{"formula": "Ba2InTaO6", "sg": "Fm-3m", "case": "Lu substituting for Ba, 1 in 8", "xc": "DFT (r2SCAN)", "remark": "doubtful: it includes the strain energy of another functional's geometry", "substitution energy [eV]": 2.7}
{"formula": "Pd5BiSe", "sg": "No. 123", "case": "Ge_Bi center, 1 out of 4", "xc": "DFT (PBEsol)", "substitution energy [eV]": -0.2}
{"formula": "D022 TiAl3", "sg": "I4/mmm", "case": "Bi substituting for Al (site 2 of 2), 1 in 27", "xc": "DFT (r2SCAN)", "substitution energy [eV]": 1.5}
{"formula": "CrCo2Ga", "sg": "No. 225", "case": "Fe_Cr center, 1 out of 8", "xc": "PET-OMat-S (machine-learned potential)", "substitution energy [eV]": -0.3}
{"formula": "Cu2CdSnTe4", "sg": "I-42m", "case": "Mg substituting for Cu, 1 in 8", "xc": "hybrid DFT (HSE06)", "remark": "doubtful: it includes the strain energy of another functional's geometry", "substitution energy [eV]": -0.6}
{"formula": "CuAlTe2", "sg": "I-42d", "case": "Ir substituting for Cu, 1 in 8", "xc": "DFT (r2SCAN)", "remark": "doubtful", "substitution energy [eV]": 2.3}
{"formula": "Mg7ZnO8", "sg": "Cm", "case": "F substituting for O (site 3 of 8), 1 in 32", "xc": "hybrid DFT (HSE06)", "remark": "doubtful: it includes the strain energy of another functional's geometry", "substitution energy [eV]": 1.2}
{"formula": "ordered Sr0.5Ca1.5Zn", "sg": "No. 99", "case": "Au_Zn center (next to 4 Ca and 4 Sr), 1 out of 8", "xc": "OFR2", "remark": "doubtful: it includes the strain energy of another functional's geometry", "substitution energy [eV]": -1.1}